Computed values

1. Ba3Sr3AuIn2 (P-62m), 197Au Mössbauer spectrum: DFT-r2SCAN quadrupole splitting ΔE_Q of Au 1.95 mm/s, electric field gradient V_zz at Au 18.4 ×10²¹ V/m², quadrupole asymmetry parameter for gold 0.00
2. InHfIrO6 (P42nm), 193Ir Mössbauer spectrum: DFT-r2SCAN quadrupole splitting ΔE_Q of Ir 3.73 mm/s, electric field gradient V_zz at Ir 24.1 ×10²¹ V/m², quadrupole asymmetry parameter for iridium 0.17